compound  symmetry  case  theory  remark  electron effective mass m* [m0]  lab value
Al7 As2 Sb5  R3m  -1% equibiaxial strain in (0001)  DFT (PBEsol)  -  0.18  -
Sn3P4  P-43m  -  DFT (r2SCAN)  -  0.33  -
Cd2 Mg3 Se6 Zn1  P-4m2  -  GLLB-SC  -  0.18  -
Pb2 S4 Sn1 Zn1  Pm  P = 2 GPa  DFT (PBEsol)  -  0.44  -
TeSe3O  P1  +1.5% biaxial strain in the (001) plane  TASK  -  1.10  -
Cd1 Pb4 Se5  I4/mmm  -  optPBE-vdW  -  0.20  -
Al3 As6 Ga2 In1  P3m1  -1.6% uniaxial deformation along [11-20]  AK13  -  0.20  -
H1 Na1 Se1  C2/m  -  DFT-LDA  doubtful: it relaxed to a cell whose proportions differ from the given one's by over 8%  0.29  -
chalcopyrite CuAlSe2  I-42d  +3% biaxial strain in the (100) plane, other dimensions held  MS-B86bl  -  0.13  -
3R delafossite YCuO2  -  +3% equibiaxial strain in (0001)  DFT (r2SCAN)  -  0.68  -
ordered Ge0.125Si0.875  Cm  -0.8% equibiaxial strain in (010)  GFN1-xTB (tight binding)  doubtful  0.32  -
Ba2Sr4N3H3  C2/m  +1.5% biaxial strain in the (010) plane  DFT (r2SCAN)  -  0.60  -
SbNO  I212121  -4.5% uniaxial strain along [001], other dimensions held  HLE17  -  0.66  -
Ir1 Rb1 S2  P-3m1  -  DFT (r2SCAN)  -  0.45  -
S2As2O9  P21/c  at 1.5 GPa  r²SCAN+D3(BJ)  doubtful: the result may have an error that comes from the set-up or the analysis  1.68  -
R-Nb2O5  C2/m  +2.4% uniaxial deformation along [001], cell otherwise fixed  DFT (r2SCAN)  -  0.77  Nb2O5 (α): electron mass = 4 m_e (oxygen-deficient, n-type, Seebeck effect)
ordered MgGa0.5Al1.5O4  R3m  -  mBJ  -  0.43  -
ordered Zn0.5Cd0.5Se2  P2_1/c  -  DFT (PBEsol)  -  0.27  -
ordered Zn0.5Cd0.5S0.25Se0.5Te0.25  Amm2  -  DFT (r2SCAN)  -  0.12  -
Mn1 O8 Pb3  R-3m  -  r²SCAN+rVV10  -  0.16  -
ordered Cd0.75Zn0.25S  P-43m  -  DFT (PBEsol)  -  0.13  -
BaLiBi  P63/mmc  +3.6% shear strain between [0001] and [1-100]  DFT (PBEsol)  doubtful  0.30  -
ordered Cs1.5K0.5AgAs  Pm  -  DFT-LDA  -  0.27  -
ordered MgS0.5Te0.5  I-42d  -  DFT (r2SCAN)  -  0.22  -